DFT results

We ran HSE06 + spin-orbit coupling on NaInSe2 [R-3m] and found that its undoped conductivity over relaxation time (900 K) is 0.00028 ×10¹⁸ per Ω m s.
When ordered CdTe0.25Se0.75 [No. 160] is calculated with HSE06 + spin-orbit coupling, the undoped conductivity over relaxation time (a, 600 K) is 0.0068 ×10¹⁸ per Ω m s, the undoped conductivity over relaxation time (a, 900 K) is 0.085 ×10¹⁸ per Ω m s, the undoped conductivity over relaxation time (c, 600 K) is 0.0047 ×10¹⁸ per Ω m s and the undoped conductivity over relaxation time (c, 900 K) is 0.061 ×10¹⁸ per Ω m s.
When SrYAuTe3 [P21/m] is calculated with r²SCAN + spin-orbit coupling (remark: The undoped crystal's own electrons and holes change the coefficient by 10 μV/K or more up to 10¹⁸ per cm³ at 600 K and up to 10¹⁹ at 900 K, and the second set's often at heavier doping and lower temperature too. Those values hang on the gap, and on giving electrons and holes the same relaxation time. r2SCAN usually makes a gap too narrow. HSE06 gives these bands a gap of 0.79 eV), the undoped conductivity over relaxation time (best conducting, 300 K) is 0.00016 ×10¹⁸ per Ω m s, the undoped conductivity over relaxation time (best conducting, 600 K) is 0.051 ×10¹⁸ per Ω m s, the undoped conductivity over relaxation time (best conducting, 900 K) is 0.45 ×10¹⁸ per Ω m s, the undoped conductivity over relaxation time (second, 300 K) is 9.4e-05 ×10¹⁸ per Ω m s, the undoped conductivity over relaxation time (second, 600 K) is 0.032 ×10¹⁸ per Ω m s and the undoped conductivity over relaxation time (second, 900 K) is 0.29 ×10¹⁸ per Ω m s.